Calculated properties

Task: estimate the vdW-DF-cx result for a Sc(Au) (q = 0) center (next to 3 Au, 12 Ni and 1 Sc) in ScNi8Au3 in R3m (36-atom simulation cell) (remark: doubtful: the average over energy may be far from the value at the Fermi level itself, and can even change the other way).
Answer: DOS near EF (about ±0.4 eV) 1.036 states/eV per atom